Calculated properties

formula & space group & theory & remark & formation energy [eV per atom] & measured \\
\hline
Rh3Al4 & R-3m, no. 166 & MS-PBEl & - & -0.97 & - \\
WTaSe4 & Cmm2 & rSCAN & doubtful: it includes the strain energy of another functional's geometry & -0.76 & - \\
In3GaP2As2 & Cmm2, no. 35 & HSE06 & - & -0.36 & - \\
InMnOSe & P4/nmm, no. 129 & BEEF-vdW & - & -0.67 & - \\
Hf2Ti2Cu3 & P3m1, no. 156 & PBEsol & - & -0.07 & - \\
SrCaSCl2 & P2/m & rev-vdW-DF2 & - & -2.51 & - \\
Ga4Se3S2 & C2/m, no. 12 & TM & doubtful: it includes the strain energy of another functional's geometry & -0.50 & - \\
CaPd2GeSi & P4/nmm, no. 129 & r²SCAN & - & -0.74 & - \\
NaAs4N3O6 & P6/mmm, no. 191 & rev-vdW-DF2 & - & -0.95 & - \\
LaAuGa2Al4 & P4/mmm, no. 123 & TM & - & -0.45 & - \\
AgInS2 & Ama2 & optPBE-vdW & doubtful: it includes the strain energy of another functional's geometry & -0.47 & - \\
RuCo4 & I4/m, no. 87 & r²SCAN & doubtful: it includes the strain energy of another functional's geometry & 0.15 & - \\
LiVRhTl & F-43m, no. 216 & RPA@r2SCAN & doubtful: it includes the strain energy of another functional's geometry & -0.10 & - \\
InAl3As3Bi & Amm2, no. 38 & HSE06 & - & -0.40 & - \\
ZrW4Se10 & P-3m1, no. 164 & rVV10 & - & -0.39 & - \\
LiSeAsS & Cm, no. 8 & HSE06 & - & -0.64 & - \\
Hf2W7 & P-3m1, no. 164 & LDA & doubtful: it includes the strain energy of another functional's geometry & 0.00 & - \\
Cd3Hg2ZnSe6 & P3m1, no. 156 & PBEsol & - & -0.45 & - \\
In3Ga4P6As & Cm, no. 8 & PET-OMat-S (machine-learned potential) & - & -0.31 & - \\
Ti4Co3IrSb4 & P-43m & HSE06 & - & -0.71 & - \\
FeIr3 & I4/mmm, no. 139 & PBEsol & - & -0.04 & - \\
cadmium gallate & P-42m, no. 111 & TM & - & -1.59 & CdGa2O4 (Fd-3m): formation enthalpy = -1355 kJ/mol, or -2.0064 eV/atom (298 K) \\
Ca2HfSe4 & I4/mmm, no. 139 & SCAN+rVV10 & doubtful: it includes the strain energy of another functional's geometry & -1.63 & - \\
AuC6F5 & Cmcm, no. 63 & rev-vdW-DF2 & - & -0.63 & - \\